Computed values

Task: estimate the Boltzmann transport at a constant relaxation time (r²SCAN's bands fitted to HSE06's, with spin-orbit coupling) result for CaBi2Te4 in R-3m (temperature: 600, bands: hse06).
Answer: S (undoped, T = 600 K) -71 uV/K

Task: estimate the Boltzmann transport at a constant relaxation time (r²SCAN's bands fitted to HSE06's, with spin-orbit coupling) result for Ca1 Ir2 P2 in P3_221, no. 154 (temperature: 600, bands: hse06).
Answer: S (undoped, T = 600 K) -72 uV/K

Task: estimate the Boltzmann transport at a constant relaxation time (r²SCAN's bands fitted to HSE06's, with spin-orbit coupling) result for Cd1 Pb3 Se4 in R-3m, no. 166 (temperature: 600, bands: hse06).
Answer: S (undoped, T = 600 K) -42 uV/K

Q: What does Boltzmann transport at a constant relaxation time (r²SCAN's bands fitted to HSE06's, without spin-orbit coupling) give for Pb2 S1 Sb2 Te4 in P-3m1, no. 164 (temperature: 600, bands: hse06)?
A: The S (undoped, T = 600 K) is -64 uV/K.

Q: What does Boltzmann transport at a constant relaxation time (r²SCAN's bands fitted to HSE06's, with spin-orbit coupling) give for Bi4 Sn1 Te7 in P-3m1, no. 164 (temperature: 600, bands: hse06)?
A: The S (undoped, T = 600 K) is 76 uV/K.

Task: estimate the Boltzmann transport at a constant relaxation time (r²SCAN's bands fitted to HSE06's, with spin-orbit coupling) result for Na2AuSb in Cmcm (temperature: 600, bands: hse06).
Answer: S (undoped, T = 600 K) -199 uV/K

Task: estimate the Boltzmann transport at a constant relaxation time (r²SCAN's bands fitted to HSE06's, with spin-orbit coupling) result for kochkarite (PbBi4Te7) (temperature: 600, bands: hse06).
Answer: S (undoped, T = 600 K) 83 uV/K